crystal & space group & theory & alloy formation enthalpy from the P6222 parent compounds MoSn$_2$ and WSn$_2$ [meV atom⁻¹] \\
\hline
MoW$_2$Sn$_6$ & C222 & r2SCAN & -2.954 \\